DFT results

the reaction CH3NC* → CH3N* + C* on Mo(321); harmonic transition-state theory on rev-vdW-DF2 (remark: this method missed its lab check on barriers); log10 of the forward rate constant in s⁻¹ (200 °C): 4.9; log10 of the forward rate constant in s⁻¹ (300 °C): 6.3; log10 of the forward rate constant in s⁻¹ (400 °C): 7.3; log10 of the backward rate constant in s⁻¹ (300 °C, per site at unit coverages): 0.3